DFT results

[ωB97M-V/SMD//B3LYP-D4] second transition state in the aqueous cleavage of the Ga-N bond of Ga(OH)2(H2O)-NHGa(OH)2(H2O) (a cluster model of GaN) by oxalic acid, 3 further explicit waters, etchant at 1 mol/L, a path on which the metal first binds the new group; at this point: Ga-O forms: Wiberg bond index of the forming Ga–O bond = 0.07
[r²SCAN+rVV10] clean α-Al2O3(1-102) surface, etch step SF4(g) → F (on 1 Al) + SF3 (on 1 O) (SF4 breaking its S-F bond), 1.22 nm² surface cell: zero-point vibrational energy (ZPVE) contribution to the reaction energy from isolated reactants to product = 0.01 eV